DFT results

Calculations on Ag_i in baddeleyite-type HfO2 (net spin 1 μB at charge +2 and 0 μB at charge +1) with HISS (remark: such values missed their lab check) yield an Eem^vert (e⁻ capture, initial q = +2) of 2.97 eV and a vertical photoionisation energy for electron release from charge state +1 of 6.17 eV. Calculations on V_Ga in beta-Ga2O3 (on the Ga site with 4 O neighbours at a mean 1.84 Å, net spin 2 μB at charge +1 and 1 μB at charge 0) with DFT-HSE06 (remark: the same atoms are lower as another defect; one charge is never the lowest (negative U); such energies were too low in their lab check) yield an Eem^vert (e⁻ capture, initial q = +1) of 1.14 eV and a vertical photoionisation energy for electron release from charge state 0 of 3.82 eV.